Computed values

harmonic transition-state theory on RPBE//rev-vdW-DF2 predicts that the reaction AlH(CH3)F* → AlH(CH3)* + F* on Al/Rh-terminated RhAl(110) (remark: a bond is so stretched that an adsorbate may be little more than its pieces; the saddle has no imaginary mode on a rigid slab) has a log10 of the backward rate constant in s⁻¹ (300 °C, per site at unit coverages) of 8.8.
harmonic transition-state theory on RPBE//rev-vdW-DF2 predicts that the reaction Rh(cod)(Cp)* → Rh(cod)* + (Cp)* on Rh(211) (cod: 1,5-cyclooctadiene) has a log10 of the backward rate constant in s⁻¹ (300 °C, per site at unit coverages) of -8.5 and a log10 of the reaction probability per collision from the gas (300 °C) of -7.3.